compound & space group & case & theory & energy relative to the P-3m1 ordering with 25% unlike pairs [meV atom⁻¹] \\
\hline
RbTlAg2Te2 & P-3m1 & ordered P-3m1 structure with 62% unlike-atom pairs & r2SCAN meta-GGA & 8.520 \\
RbAg2TlSe2 & Pmma & - & r2SCAN meta-GGA & 14.27 \\